reaction ZrHCp2Cl* → ZrCp2Cl* + H* on Al-terminated D023-ZrAl3(110) / harmonic transition-state theory on optB88-vdW//rev-vdW-DF2 (remark: the same calculation in rev-vdW-DF2 missed its lab check on barriers; an earlier saddle may be higher) / log10(k<sub>1</sub>/s⁻¹), forward step, T = 200 °C: 5.1 / log10(k<sub>1</sub>/s⁻¹), forward step, T = 300 °C: 6.3 / log10(k<sub>1</sub>/s⁻¹), forward step, T = 400 °C: 7.2 / log10 of the site-normalized backward rate constant in s⁻¹ at unit coverages, 300 °C: 7.6
the reaction SiH3N(CH3)2* → SiH2N(CH3)2* + H* on Si-terminated tetragonal MoSi2(112) precovered with 2.4 (CH3)3CN per nm², 1.65 nm² cell / harmonic transition-state theory on RPBE//rev-vdW-DF2 (remark: may be too fast, as any rise to the separated fragments isn't counted; the reactant is unbound in this method, so this means little) / log10(k<sub>1</sub>/s⁻¹), forward step, T = 200 °C: -8.9 / log10(k<sub>1</sub>/s⁻¹), forward step, T = 300 °C: -5.5 / log10(k<sub>1</sub>/s⁻¹), forward step, T = 400 °C: -3.1
surface decomposition of CH<sub>2</sub>CHCH* to CHCHCH* + H* on the Al termination of NiAl(100) / harmonic transition-state theory on r²SCAN+rVV10//rev-vdW-DF2 (remark: the same calculation in rev-vdW-DF2 missed its lab check on barriers) / log10(k<sub>1</sub>/s⁻¹), forward step, T = 200 °C: 5.3 / log10(k<sub>1</sub>/s⁻¹), forward step, T = 300 °C: 6.8 / log10(k<sub>1</sub>/s⁻¹), forward step, T = 400 °C: 7.8 / log10 of the site-normalized backward rate constant in s⁻¹ at unit coverages, 300 °C: -1.6
reaction MoH2(cyclo[CCHCHCHCH])(Cp)* → MoH2(Cp)* + cyclo[CCHCHCHCH]* on Mo(111) / harmonic transition-state theory on optB88-vdW//rev-vdW-DF2 (remark: the same calculation in rev-vdW-DF2 missed its lab check on barriers; an adsorbate's ring lies on the surface, and has nearly left its metal) / log10(k<sub>1</sub>/s⁻¹), forward step, T = 200 °C: 7.7 / log10(k<sub>1</sub>/s⁻¹), forward step, T = 300 °C: 8.6 / log10(k<sub>1</sub>/s⁻¹), forward step, T = 400 °C: 9.3
the reaction Ir(Me-amd)(CO)2* → Ir(Me-amd)(CO)* + CO* on Ir(111) precovered with 15.5 Zn per nm², 1.61 nm² cell, Me-amd: N,N'-dimethylacetamidinate / harmonic transition-state theory on RPBE//rev-vdW-DF2 (remark: may be too fast, as any rise to the separated fragments isn't counted; the reactant is unbound in this method, so this means little) / log10(k<sub>1</sub>/s⁻¹), forward step, T = 200 °C: 0.3 / log10(k<sub>1</sub>/s⁻¹), forward step, T = 300 °C: 2.6 / log10(k<sub>1</sub>/s⁻¹), forward step, T = 400 °C: 4.2
the reaction ScCp2Cl* → Sc(cyclo[CCHCHCHCH])CpCl* + H* on Sc/Si-terminated ScSi(010) (axes c < a < b) / harmonic transition-state theory on RPBE//rev-vdW-DF2 / log10(k<sub>1</sub>/s⁻¹), forward step, T = 200 °C: 6.8 / log10(k<sub>1</sub>/s⁻¹), forward step, T = 300 °C: 7.9 / log10(k<sub>1</sub>/s⁻¹), forward step, T = 400 °C: 8.7 / log10 of the site-normalized backward rate constant in s⁻¹ at unit coverages, 300 °C: 3.4 / base-10 logarithm of the reactive sticking coefficient at 300 °C: -5.0
NH<sub>3</sub>* + F* → NH<sub>2</sub>* + HF* on Ti<sub>5</sub>Si<sub>3</sub>(0001) (Si/Ti termination) / harmonic transition-state theory on r²SCAN+rVV10//rev-vdW-DF2 (remark: the same calculation in rev-vdW-DF2 missed its lab check on barriers; run without spin, with rev-vdW-DF2's change with spin added; the program warned about an electronic state) / common logarithm of the rate constant of the forward reaction in s⁻¹ per site, at 200 °C and unit coverages: -9.1 / common logarithm of the rate constant of the forward reaction in s⁻¹ per site, at 300 °C and unit coverages: -5.1 / common logarithm of the rate constant of the forward reaction in s⁻¹ per site, at 400 °C and unit coverages: -2.3 / log10 of the site-normalized backward rate constant in s⁻¹ at unit coverages, 300 °C: 9.6
the reaction MoO2Br* → MoO2* + Br* on Si-terminated Mo5Si3(110) / harmonic transition-state theory on r²SCAN+rVV10//rev-vdW-DF2 (remark: the same calculation in rev-vdW-DF2 missed its lab check on barriers; no saddle, and the path may rise further) / log10(k<sub>1</sub>/s⁻¹), forward step, T = 200 °C: 8.2 / log10(k<sub>1</sub>/s⁻¹), forward step, T = 300 °C: 9.0 / log10(k<sub>1</sub>/s⁻¹), forward step, T = 400 °C: 9.6 / log10 of the site-normalized backward rate constant in s⁻¹ at unit coverages, 300 °C: 8.9
the reaction PH2* → PH* + H* on Pt(111) / harmonic transition-state theory on r²SCAN+rVV10//rev-vdW-DF2 (remark: the same calculation in rev-vdW-DF2 missed its lab check on barriers) / log10(k<sub>1</sub>/s⁻¹), forward step, T = 200 °C: 11.9 / log10(k<sub>1</sub>/s⁻¹), forward step, T = 300 °C: 12.0 / log10(k<sub>1</sub>/s⁻¹), forward step, T = 400 °C: 12.2 / log10 of the site-normalized backward rate constant in s⁻¹ at unit coverages, 300 °C: 3.7
the reaction CH3* → CH2* + H* on Al/Ir-terminated IrAl(110) precovered with 7.8 CH3 per nm², 1.02 nm² cell / harmonic transition-state theory on rev-vdW-DF2 (remark: this method missed its lab check on clean surfaces' barriers) / log10(k<sub>1</sub>/s⁻¹), forward step, T = 200 °C: 7.7 / log10(k<sub>1</sub>/s⁻¹), forward step, T = 300 °C: 8.7 / log10(k<sub>1</sub>/s⁻¹), forward step, T = 400 °C: 9.3 / log10 of the site-normalized backward rate constant in s⁻¹ at unit coverages, 300 °C: 5.0
reaction Ru(dmpd)2* + O* → Ru(CH3C(CH)CHC(CH2)CH3)(dmpd)* + OH* on Ru(10-15) precovered with 5.9 O per nm², 1.69 nm² cell, dmpd: 2,4-dimethylpentadienyl / harmonic transition-state theory on r²SCAN+rVV10//rev-vdW-DF2 (remark: the same calculation in rev-vdW-DF2 missed its lab check on clean surfaces' barriers; the layer rearranges into a higher form than its reference, and a lower one may exist; the search may have missed a lower arrangement of the layer; may be too fast, as any rise to the separated fragments isn't counted) / common logarithm of the rate constant of the forward reaction in s⁻¹ per site, at 200 °C and unit coverages: -4.5 / common logarithm of the rate constant of the forward reaction in s⁻¹ per site, at 300 °C and unit coverages: -1.4 / common logarithm of the rate constant of the forward reaction in s⁻¹ per site, at 400 °C and unit coverages: 0.7
surface reaction TiI4(a) → TiI3(a) + I(a) on the Al termination of Al3Ti(110) in the presence of 17.1 preadsorbed Al atoms per nm², 1.4 nm² cell / harmonic transition-state theory on r²SCAN+rVV10//rev-vdW-DF2 (remark: the same calculation in rev-vdW-DF2 missed its lab check on clean surfaces' barriers; an adsorbed state may be short-lived; it may split as it lands; the saddle has no imaginary mode on a rigid slab; may be too fast, as any rise to the separated fragments isn't counted) / log10(k<sub>1</sub>/s⁻¹), forward step, T = 200 °C: 11.7 / log10(k<sub>1</sub>/s⁻¹), forward step, T = 300 °C: 11.8 / log10(k<sub>1</sub>/s⁻¹), forward step, T = 400 °C: 11.8
AlH(CH<sub>3</sub>)<sub>2</sub>* + CuCl* → AlH(CH<sub>3</sub>)<sub>2</sub>Cl* + Cu* reaction on the θ phase of CuAl<sub>2</sub>, (101) surface, Al/Cu-terminated / harmonic transition-state theory on r²SCAN+rVV10//rev-vdW-DF2 (remark: the same calculation in rev-vdW-DF2 missed its lab check on barriers; further bonds break past the saddle) / common logarithm of the rate constant of the forward reaction in s⁻¹ per site, at 200 °C and unit coverages: 9.5 / common logarithm of the rate constant of the forward reaction in s⁻¹ per site, at 300 °C and unit coverages: 10.0 / common logarithm of the rate constant of the forward reaction in s⁻¹ per site, at 400 °C and unit coverages: 10.3
the reaction SiH3N(CH3)2* → N(CH3)2* + SiH3* on Co/Si-terminated CoSi(100) precovered with 2.6 acac per nm², 1.56 nm² cell, acac: acetylacetonate / harmonic transition-state theory on RPBE//rev-vdW-DF2 (remark: it may split as it lands; only an estimate, as no saddle converged; may be too fast, as any rise to the separated fragments isn't counted; the reactant is unbound in this method, so this means little) / log10(k<sub>1</sub>/s⁻¹), forward step, T = 200 °C: -7.1 / log10(k<sub>1</sub>/s⁻¹), forward step, T = 300 °C: -4.1 / log10(k<sub>1</sub>/s⁻¹), forward step, T = 400 °C: -2.1
elementary step SiH<sub>2</sub>* → SiH* + H* at the Co/Si-terminated (110) surface of CoSi<sub>2</sub> / harmonic transition-state theory on optB88-vdW//rev-vdW-DF2 (remark: the same calculation in rev-vdW-DF2 missed its lab check on barriers; the saddle has no imaginary mode on a rigid slab) / log10(k<sub>1</sub>/s⁻¹), forward step, T = 200 °C: 12.2 / log10(k<sub>1</sub>/s⁻¹), forward step, T = 300 °C: 12.3 / log10(k<sub>1</sub>/s⁻¹), forward step, T = 400 °C: 12.4 / log10 of the site-normalized backward rate constant in s⁻¹ at unit coverages, 300 °C: 9.7
reaction TaH2(NH3)Cp2* → TaH2Cp2* + NH3* on N-terminated ε-TaN(10-11) / harmonic transition-state theory on rev-vdW-DF2 (remark: this method missed its lab check on barriers; an adsorbate's ring lies on the surface, and has nearly left its metal) / log10(k<sub>1</sub>/s⁻¹), forward step, T = 200 °C: 8.1 / log10(k<sub>1</sub>/s⁻¹), forward step, T = 300 °C: 9.4 / log10(k<sub>1</sub>/s⁻¹), forward step, T = 400 °C: 10.3 / log10 of the site-normalized backward rate constant in s⁻¹ at unit coverages, 300 °C: -3.7